Calculations on Hf2TiN3 (space group P2/m) with DFT (LDA) yield a calculated band-gap energy of 0.0 eV.

With DFT (r2SCAN), we obtain for Ce3ZrO8 (space group C2/m) (10 GPa) a calculated band-gap energy of 2.4 eV.

Calculations on ScAl3C3 (space group P63/mmc) (+0.5% axial strain in the [0001] direction) with DFT (r2SCAN) yield a calculated band-gap energy of 0.3 eV.

With DFT (r2SCAN), we obtain for BaCuBi (space group P63/mmc) (1 GPa) a calculated band-gap energy of 0.0 eV.

Calculations on AlB3N4 (space group P-43m) with DFT-PBEsol yield a calculated band-gap energy of 3.5 eV.

With mBJ, we obtain for Ge2SiN4 (space group R3m) a calculated band-gap energy of 3.3 eV.

Calculations on LuBi2FeO6 (space group R3) with DFT-PBE (remark: doubtful) yield a calculated band-gap energy of 1.0 eV.

Calculations on TaMo3S8 (space group Imm2) (+4.5% biaxial strain in the (010) plane, other dimensions held) with GFN1-xTB (tight binding) (remark: doubtful: it relaxed to a cell whose proportions differ from the given one's by over 8%) yield a calculated band-gap energy of 0.0 eV.

With DFT-PBE, we obtain for Sr2HfSnO6 (space group P4/m) (+1.6% [100] uniaxial strain, lateral dimensions fixed) a calculated band-gap energy of 3.1 eV.

Calculations on Sb2Se3 (antimony(III) selenide) (space group Pnma) ((100) in-plane biaxial strain of -2%) with PBE0@PBE (remark: doubtful: the k-points may have missed a band edge, or a crossing of bands) yield a calculated band-gap energy of 1.6 eV. In the lab, unstrained Sb2Se3 (Pnma) shows a band gap of 1.2 eV (300 K).

Calculations on PbMg5S2Se4 (space group Cm) with DFT-PBEsol yield a calculated band-gap energy of 1.5 eV.

Calculations on CoNiSi2 (space group P4mm) (constrained to the PtNiSi2 lattice) with LDA (VWN) yield a calculated band-gap energy of 0.0 eV.

With GW (G₀W₀@PBE), we obtain for ordered Sn0.5Ge0.5O2 (space group Cmmm) (+2.4% axial strain in the [010] direction) a calculated band-gap energy of 2.5 eV.

With r2SCANh+D4, we obtain for La2O3 (space group P6/mmm) (started as P321) a calculated band-gap energy of 2.7 eV. Experimentally, La2O3 (P-3m1) has a band gap of 5.5 eV.

Calculations on LuNi2Si2 (space group I4/mmm) (-3% biaxial strain in the (001) plane, other dimensions held) with DFT (r2SCAN) yield a calculated band-gap energy of 0.0 eV.

Calculations on Cd3S2Se (space group P3m1) with hybrid DFT (HSE06) yield a calculated band-gap energy of 1.8 eV.

With DFT-PBE, we obtain for NiTeSe (space group P3m1) (+1% uniaxial strain along [0001]) a calculated band-gap energy of 0.0 eV.

Calculations on ordered Sn0.25Ge0.75S0.5Se0.5 (space group Imm2) (2 GPa) with HSE03 yield a calculated band-gap energy of 0.4 eV.

Calculations on ordered Sn0.125Ge0.875S0.25Se0.75 (space group Pm) ((001) in-plane biaxial strain of +1.6%) with GLLB-SC yield a calculated band-gap energy of 1.6 eV.

With DFT-PBEsol, we obtain for NbWMoSi6 (space group Imm2) (2 GPa) a calculated band-gap energy of 0.0 eV.

Calculations on ordered Cd0.5Zn0.5Te (space group P3m1) with GW (G₀W₀@PBE) yield a calculated band-gap energy of 1.6 eV.

With DFT (LDA), we obtain for MnCoB (space group Pnma) (remark: not the ground state) a calculated band-gap energy of 0.0 eV.

With DFT-PBE, we obtain for berlinite (aluminum orthophosphate) (space group P3121) ((11-20) in-plane biaxial strain of -2.4%) a calculated band-gap energy of 5.7 eV. When unstrained AlPO4 (phase not stated) is measured, the optical gap is 8.1 eV.

Calculations on GeSiN2O (space group P21) (+1.5% equibiaxial strain in (100), other strain components zero) with DFT (r2SCAN) yield a calculated band-gap energy of 4.2 eV.

With DFT-PBEsol, we obtain for ordered Sn1.5Si1.5P4 (space group P-6) (2 GPa) a calculated band-gap energy of 0.0 eV.

With GLLB-SC, we obtain for TiO2 (titania) (space group Fd-3m) ((110) in-plane biaxial strain of -1.5%) a calculated band-gap energy of 5.8 eV. When unstrained TiO2 (phase not stated) is measured, the band gap is 3.03 eV (0 K).

With GW (G₀W₀@PBE), we obtain for TiGe (space group F-43m) (remark: doubtful: the step to a band edge, which was taken from another method's bands, may not hold here) a calculated band-gap energy of 0.5 eV.

Calculations on a sheet of Ga2TeSe with r2SCAN+D3(BJ) yield a calculated band-gap energy of 1.8 eV.

With DFT-PBEsol, we obtain for CoAg (space group P2/m) (constrained to the CoCu lattice) a calculated band-gap energy of 0.0 eV.

Calculations on BaSrZrSnO6 (space group F-43m) (+1.5% axial strain in the [001] direction) with HSE06@PBE yield a calculated band-gap energy of 6.0 eV.

With DFT-PBEsol, we obtain for PbSn (space group F222) a calculated band-gap energy of 0.0 eV.

Calculations on AlN (aluminum nitride) (space group P-6m2) (3 GPa) with hybrid DFT (HSE06) yield a calculated band-gap energy of 1.2 eV. In experiments on AlN (wurtzite, P63mc) at ambient pressure, the band gap is 6.02 eV (298 K).